Simulation summary

Task: estimate the transition-state theory on rev-vdW-DF2//r²SCAN+rVV10 result for the etch step (*N)2(*NH)Si(CF3) + HCl(g) → (*N)2(*NH)SiCl + CHF3(g) (HCl replacing CF3) on β-Si3N4(0001) with 6.0 NH2 and 6.0 NH per nm² (1.50 nm² cell) (remark: r2SCAN+rVV10 missed its lab check on barriers).
Answer: log10 of the forward rate per vacant site (s⁻¹) from the gas at a reactant partial pressure of 1 Torr and 25 °C -27.5, log10 of the forward rate per vacant site (s⁻¹) from the gas at a reactant partial pressure of 1 Torr and 250 °C -14.3, log10 of the forward rate per vacant site (s⁻¹) from the gas at a reactant partial pressure of 1 Torr and 600 °C -7.2, common logarithm of the rate coefficient in s⁻¹ for crossing the barrier from the adsorbed state at 25 °C -21.4 and common logarithm of the rate coefficient in s⁻¹ for crossing the barrier from the adsorbed state at 250 °C -7.1

Q: What does transition-state theory on rev-vdW-DF2//r²SCAN+rVV10 give for the etch step (*Si)2(*SiH)SiF + H2O2(g) → (*Si)2SiF(OH) + *SiH(OH) (H2O2 breaking the Si-Si dimer bond) on Si(100)-(2×1), with one H on each dimer atom (1.18 nm² cell) (remark: r2SCAN+rVV10 missed its lab check on barriers; a higher saddle may lie on the way; a lower path may exist; a structure isn't fully relaxed; other bonds change too)?
A: The base-10 logarithm of the forward rate per unoccupied site in s⁻¹, from the gas at 1 Torr, 25 °C is -9.0, the base-10 logarithm of the forward rate per unoccupied site in s⁻¹, from the gas at 1 Torr, 250 °C is -4.3 and the base-10 logarithm of the forward rate per unoccupied site in s⁻¹, from the gas at 1 Torr, 600 °C is -1.6.

Q: What does transition-state theory on RPBE//r²SCAN+rVV10 give for the reaction SiHCl3(g) → SiHCl2* + Cl* (dissociative adsorption) at the two atoms of one dimer (bare Si and bare Si) on H-terminated Si(001)-(2×1) apart from the reaction site, with one As atom in the nearest equivalent top-layer site not bonded to the reaction site (no H on As, 2.36 nm² cell) (remark: r2SCAN+rVV10 missed its lab check on barriers)?
A: The log10 of the rate in s⁻¹ per unoccupied site for gas-phase reactant at 1 Torr crossing the barrier at 400 °C is -2.6, the log10 of the rate in s⁻¹ per unoccupied site for gas-phase reactant at 1 Torr crossing the barrier at 600 °C is -1.6, the log10 of the rate in s⁻¹ per unoccupied site for gas-phase reactant at 1 Torr crossing the barrier at 800 °C is -1.0 and the log10 of the rate in s⁻¹ per unoccupied site for gas-phase reactant at 1 Torr crossing the barrier at 1000 °C is -0.6.

Q: What does transition-state theory on rev-vdW-DF2//r²SCAN+rVV10 give for the etch step (*O)3Si(OH) + HF(g) → (*O)3SiF + H2O(g) (HF replacing OH, with a neighbouring group of the surface as the proton's relay) on amorphous SiO2 with 4.1 OH per nm² (at a site where one Si atom starts bonded to O at 1.59, O at 1.61, O at 1.64, O at 1.65 Å, 1.45 nm² cell) (remark: r2SCAN+rVV10 missed its lab check on barriers; one patch of a glass that a learned potential made; one site of one small amorphous model; the surface is metastable, as it has a lower form)?
A: The base-10 logarithm of the forward rate per unoccupied site in s⁻¹, from the gas at 1 Torr, 250 °C is 1.9, the base-10 logarithm of the forward rate per unoccupied site in s⁻¹, from the gas at 1 Torr, 600 °C is 1.8, the log10 of the unimolecular rate constant in s⁻¹ at 25 °C, adsorbed state to transition state is -0.1, the log10 of the unimolecular rate constant in s⁻¹ at 250 °C, adsorbed state to transition state is 4.8 and the log10 of the unimolecular rate constant in s⁻¹ at 600 °C, adsorbed state to transition state is 7.4.

Q: What does transition-state theory on ωB97M-V//r²SCAN+rVV10 give for the reaction Ge2H6(g) + H* → GeH3* + GeH4(g) (exchange with a surface group; the molecule's Ge atom gives one of its own H atoms to the leaving group, and takes the surface's) at a surface Si atom on Si0.5Ge0.5(001)-2×1 with H surface coverage, in-plane lattice constant fixed to that of Si (ε = −2.0%) (2.36 nm² cell) (remark: not checked against measurements; a lower path may exist; one random arrangement of the alloy)?
A: The log10 of the rate in s⁻¹ per unoccupied site for gas-phase reactant at 1 Torr crossing the barrier at 400 °C is -8.4, the log10 of the rate in s⁻¹ per unoccupied site for gas-phase reactant at 1 Torr crossing the barrier at 600 °C is -5.8, the log10 of the rate in s⁻¹ per unoccupied site for gas-phase reactant at 1 Torr crossing the barrier at 800 °C is -4.1, the log10 of the rate in s⁻¹ per unoccupied site for gas-phase reactant at 1 Torr crossing the barrier at 1000 °C is -2.9, the log10 of the rate coefficient in s⁻¹ for crossing the barrier out of the adsorbed state at 400 °C is -0.8 and the log10 of the rate coefficient in s⁻¹ for crossing the barrier out of the adsorbed state at 600 °C is 2.4.

Q: What does transition-state theory on rev-vdW-DF2//r²SCAN+rVV10 give for the reaction SiF4(g) → SiF3* + F* (dissociative adsorption; SiF3 goes to the C atom and F to the Si atom) at an atom of a step's edge and a top atom bonded to it (bare C and bare Si) on otherwise hydrogen-terminated 4H-SiC(0001) surface with steps one bilayer high (2.62 nm² cell) (remark: r2SCAN+rVV10 missed its lab check on barriers)?
A: The log10 of the rate in s⁻¹ per unoccupied site for gas-phase reactant at 1 Torr crossing the barrier at 1100 °C is 2.3, the log10 of the rate in s⁻¹ per unoccupied site for gas-phase reactant at 1 Torr crossing the barrier at 1350 °C is 2.4 and the log10 of the rate in s⁻¹ per unoccupied site for gas-phase reactant at 1 Torr crossing the barrier at 1600 °C is 2.4.

Q: What does transition-state theory on ωB97M-V//r²SCAN+rVV10 give for the ligand transfer Cl* + HCOOH → HCOO* + HCl, which hands HCOO to a top Hf atom (originally bonded to 4 O and 3 Cl) on chlorine-terminated m-HfO2(-111) with a Cl surface density of 9.2 nm⁻² (1.31 nm² cell) (remark: r2SCAN+rVV10 missed its lab check on barriers; a lower path may exist; includes the strain of a crowded layer)?
A: The base-10 logarithm of the forward rate per unoccupied site in s⁻¹, from the gas at 1 Torr, 150 °C is -9.7, the base-10 logarithm of the forward rate per unoccupied site in s⁻¹, from the gas at 1 Torr, 250 °C is -7.7, the base-10 logarithm of the forward rate per unoccupied site in s⁻¹, from the gas at 1 Torr, 350 °C is -6.3, the log10 of the unimolecular rate constant in s⁻¹ at 150 °C, adsorbed state to transition state is -2.7, the log10 of the unimolecular rate constant in s⁻¹ at 250 °C, adsorbed state to transition state is 0.3 and the log10 of the unimolecular rate constant in s⁻¹ at 350 °C, adsorbed state to transition state is 2.3.

Q: What does transition-state theory on HSE06-D3(BJ)//r²SCAN+rVV10 give for the etch step (*Ge)2(*GeCl)GeCl + NH3(g) → (*Ge)2(*GeCl)Ge(NH2) + HCl(g) (NH3 replacing Cl) on (2×1)-reconstructed Ge(100) surface with each dimer atom capped by a single Cl (1.28 nm² cell) (remark: r2SCAN+rVV10 missed its lab check on barriers; the products lie above the transition state; the saddle may be that of another motion)?
A: The log10 of the forward rate per vacant site (s⁻¹) from the gas at a reactant partial pressure of 1 Torr and 25 °C is -5.3, the log10 of the forward rate per vacant site (s⁻¹) from the gas at a reactant partial pressure of 1 Torr and 250 °C is -2.3, the log10 of the forward rate per vacant site (s⁻¹) from the gas at a reactant partial pressure of 1 Torr and 600 °C is -0.6, the common logarithm of the rate coefficient in s⁻¹ for crossing the barrier from the adsorbed state at 25 °C is 0.2, the common logarithm of the rate coefficient in s⁻¹ for crossing the barrier from the adsorbed state at 250 °C is 5.3 and the common logarithm of the rate coefficient in s⁻¹ for crossing the barrier from the adsorbed state at 600 °C is 8.0.

Task: estimate the transition-state theory on RPBE//r²SCAN+rVV10 result for the reaction GaCl(g) + NH2* → NH(GaHCl)* (insertion in a surface bond) at a surface Ga atom on GaN(0001) surface with spectator H adatoms away from the reaction site (H on three top atoms in four, a neighbouring Ga bears H, 1.05 nm² cell) (remark: not checked against measurements; the surface rearranged as it relaxed).
Answer: log10 of the rate in s⁻¹ per unoccupied site for gas-phase reactant at 1 Torr crossing the barrier at 700 °C -6.1, log10 of the rate in s⁻¹ per unoccupied site for gas-phase reactant at 1 Torr crossing the barrier at 900 °C -4.6, log10 of the rate in s⁻¹ per unoccupied site for gas-phase reactant at 1 Torr crossing the barrier at 1100 °C -3.5, log10 of the rate coefficient in s⁻¹ for crossing the barrier out of the adsorbed state at 700 °C -0.9, log10 of the rate coefficient in s⁻¹ for crossing the barrier out of the adsorbed state at 900 °C 1.5 and log10 of the rate coefficient in s⁻¹ for crossing the barrier out of the adsorbed state at 1100 °C 3.2

Q: What does transition-state theory on rev-vdW-DF2//r²SCAN+rVV10 give for the reaction AsH3(g) → AsH2* + H* (dissociative adsorption; AsH2 goes to the Ga atom and H to the Si atom) at the two atoms of one dimer (bare Si and bare Ga) on clean Si(001)-2×1 (2.36 nm² cell) (remark: r2SCAN+rVV10 missed its lab check on barriers; a lower path may exist)?
A: The log10 of the rate in s⁻¹ per unoccupied site for gas-phase reactant at 1 Torr crossing the barrier at 400 °C is 2.5, the log10 of the rate in s⁻¹ per unoccupied site for gas-phase reactant at 1 Torr crossing the barrier at 600 °C is 2.7, the log10 of the rate in s⁻¹ per unoccupied site for gas-phase reactant at 1 Torr crossing the barrier at 800 °C is 2.9 and the log10 of the rate in s⁻¹ per unoccupied site for gas-phase reactant at 1 Torr crossing the barrier at 1000 °C is 3.0.